1. Co (P63/mmc), [-12-10]-oriented step edge on the (10-10) face, one-layer step derived from non-reconstructed vicinal (30-31), 11.9 Å terraces capped by a narrowly spaced plane pair, energetically preferred edge termination at the PBEsol level, its lowest-coordination site being Co with 8 nearest neighbors: DFT-PBEsol (remark: the same calculation in r2SCAN+rVV10 missed its lab check) E_step per period along the step 319 meV, step line energy 129.8 meV/Å